Al5Gd3O12 garnet was studied in r2SCAN meta-GGA (remark: the magnetic order is undecided), where its max. atomic moment equals 6.87 μ_B, its Js equals 0.00 T and its E(lowest non-FM order) − E(FM) equals -1 meV per magnetic atom.
Mn2In2O7 (space group Fd-3m) was studied in r²SCAN+U, where its max. atomic moment equals 2.68 μ_B, its Js equals 0.61 T and its E(lowest non-FM order) − E(FM) equals 13 meV per magnetic atom.